Simulation summary

NbZr2C in Cmcm was studied in HSE12s, where its density of states within about 0.2 eV of the Fermi energy equals 0.715 states/eV per atom.
Within WC, AgPdSn in Imm2 is found to have a density of states within about 0.2 eV of the Fermi energy of 0.305 states/eV per atom, an average band velocity magnitude at E_F of 10.02 10⁵ m/s, a Drude ħω_p (rms average over x, y and z) of 7.027 eV and an orientation-averaged ρλ product of 10.80 10⁻¹⁶ Ω m².